Compound & Space group & Method & Result \\
\hline
Ba$_{4}$In$_{6}$O$_{13}$ & #45 & r²SCAN & Bader partial charge averaged over Ba sites 1.56 e; Bader partial charge averaged over In sites 1.87 e; Bader partial charge averaged over O sites -1.35 e \\
Ba$_{2}$NpS$_{4}$ & #55 & r2SCAN+rVV10 & Bader partial charge averaged over Ba sites 1.47 e; Bader partial charge averaged over Np sites 2.07 e; Bader partial charge averaged over S sites -1.25 e \\
Ra$_{2}$Ge & #62 & r²SCAN & Bader partial charge averaged over Ra sites 1.07 e; Bader partial charge averaged over Ge sites -2.14 e \\
Hg$_{2}$NpBr$_{4}$ & #2 & r2SCAN+U & Bader partial charge averaged over Hg sites 0.29 e; Bader partial charge averaged over Np sites 2.00 e; Bader partial charge averaged over Br sites -0.64 e \\
Ru$_{2}$ZnSn & #225 & r²SCAN & Bader partial charge averaged over Ru sites -0.54 e; Bader partial charge averaged over Zn sites 0.43 e; Bader partial charge averaged over Sn sites 0.65 e \\
Fe$_{2}$IrPd$_{2}$Pt$_{2}$ & #12 & r²SCAN & Bader partial charge averaged over Fe sites 0.85 e; Bader partial charge averaged over Ir sites -0.53 e; Bader partial charge averaged over Pd sites -0.19 e; Bader partial charge averaged over Pt sites -0.40 e \\
MoCo$_{2}$Zn & #225 & r²SCAN & Bader partial charge averaged over Mo sites 0.55 e; Bader partial charge averaged over Co sites -0.33 e; Bader partial charge averaged over Zn sites 0.10 e \\
BaScPt$_{2}$Ga$_{2}$ & #164 & r²SCAN & Bader partial charge averaged over Ba sites 1.30 e; Bader partial charge averaged over Sc sites 1.65 e; Bader partial charge averaged over Pt sites -1.59 e; Bader partial charge averaged over Ga sites 0.11 e \\
BaCaSn & #129 & r²SCAN & Bader partial charge averaged over Ba sites 1.19 e; Bader partial charge averaged over Ca sites 1.29 e; Bader partial charge averaged over Sn sites -2.48 e \\
YPt$_{6}$Ge & #123 & r²SCAN & Bader partial charge averaged over Y sites 1.81 e; Bader partial charge averaged over Pt sites -0.43 e; Bader partial charge averaged over Ge sites 0.80 e \\
V$_{3}$SIBr$_{6}$ & #8 & r2SCAN+U+rVV10 & Bader partial charge averaged over V sites 1.58 e; Bader partial charge averaged over S sites -0.93 e; Bader partial charge averaged over I sites -0.45 e; Bader partial charge averaged over Br sites -0.56 e \\
Sr$_{3}$NiIr$_{2}$O$_{9}$ & #164 & r2SCAN+U & Bader partial charge averaged over Sr sites 1.65 e; Bader partial charge averaged over Ni sites 1.43 e; Bader partial charge averaged over Ir sites 2.05 e; Bader partial charge averaged over O sites -1.16 e \\